Co1 La6 Pd3 (space group P2₁/c) was studied in r²SCAN, where its average net Bader charge per La atom equals 1.14 e, its average net Bader charge per Co atom equals -1.64 e and its average net Bader charge per Pd atom equals -1.73 e.
Within r²SCAN, Al1 Rh2 Sc1 (space group P4/mmm) is found to have an average net Bader charge per Sc atom of 1.57 e, an average net Bader charge per Rh atom of -1.63 e and an average net Bader charge per Al atom of 1.69 e.
strontium fluoride (space group P6̄2m) was studied in r²SCAN, where its average net Bader charge per Sr atom equals 1.71 e and its average net Bader charge per F atom equals -0.86 e.
Al3 Cu1 Sc2 (space group Pmm2) was studied in r²SCAN, where its average net Bader charge per Sc atom equals 1.43 e, its average net Bader charge per Cu atom equals -1.68 e and its average net Bader charge per Al atom equals -0.39 e.
Within r²SCAN, Fe1 Hf2 Ru1 (space group P4/mmm) is found to have an average net Bader charge per Hf atom of 1.43 e, an average net Bader charge per Fe atom of -1.23 e and an average net Bader charge per Ru atom of -1.62 e.
KHo(SO₄)₂·H₂O (space group P2₁/c) was studied in r²SCAN, where its average net Bader charge per K atom equals 0.91 e, its average net Bader charge per Ho atom equals 2.35 e, its average net Bader charge per H atom equals 0.64 e, its average net Bader charge per S atom equals 4.10 e and its average net Bader charge per O atom equals -1.41 e.
Within r²SCAN, In1 S5 Y7 (space group Cmcm) is found to have an average net Bader charge per Y atom of 1.58 e, an average net Bader charge per In atom of -2.21 e and an average net Bader charge per S atom of -1.73 e.
Within r²SCAN+rVV10, C₆H₄O₂NI (space group P2₁) is found to have an average net Bader charge per C atom of 0.00 e, an average net Bader charge per H atom of 0.11 e, an average net Bader charge per O atom of -0.49 e, an average net Bader charge per N atom of 0.38 e and an average net Bader charge per I atom of 0.12 e.
Zr2RuPdBi2 (space group I-42d) was studied in r²SCAN, where its average net Bader charge per Zr atom equals 1.57 e, its average net Bader charge per Ru atom equals -1.27 e, its average net Bader charge per Pd atom equals -1.18 e and its average net Bader charge per Bi atom equals -0.34 e.
Within r²SCAN, C2 Ge1 Hf4 Zn1 (space group P6̄m2) is found to have an average net Bader charge per Hf atom of 1.68 e, an average net Bader charge per Zn atom of -1.07 e, an average net Bader charge per Ge atom of -1.16 e and an average net Bader charge per C atom of -2.25 e.
Within r²SCAN+rVV10, C₄H₆N₄O (space group P2₁/c) is found to have an average net Bader charge per C atom of 1.02 e, an average net Bader charge per H atom of 0.42 e, an average net Bader charge per O atom of -1.27 e and an average net Bader charge per N atom of -1.33 e.
Within r²SCAN+rVV10, Cs2 I5 Tl1 (space group I4mm) is found to have an average net Bader charge per Cs atom of 0.85 e, an average net Bader charge per Tl atom of 0.78 e and an average net Bader charge per I atom of -0.50 e.
Within r²SCAN+rVV10, Cs2 I6 Na1 Rh1 (space group Fm3̄m) is found to have an average net Bader charge per Cs atom of 0.83 e, an average net Bader charge per Na atom of 0.87 e, an average net Bader charge per Rh atom of 0.39 e and an average net Bader charge per I atom of -0.49 e.
Ba2Pt4In3 (space group Cmce) was studied in r²SCAN, where its average net Bader charge per Ba atom equals 1.24 e, its average net Bader charge per Pt atom equals -1.03 e and its average net Bader charge per In atom equals 0.55 e.
Within r²SCAN+rVV10, Bi5 Sb7 (space group Cm) is found to have an average net Bader charge per Bi atom of 0.23 e and an average net Bader charge per Sb atom of -0.17 e.
Within r²SCAN, P1 Sc4 Se2 Si1 (space group P2/m) is found to have an average net Bader charge per Sc atom of 1.65 e, an average net Bader charge per Si atom of -1.90 e, an average net Bader charge per P atom of -1.86 e and an average net Bader charge per Se atom of -1.41 e.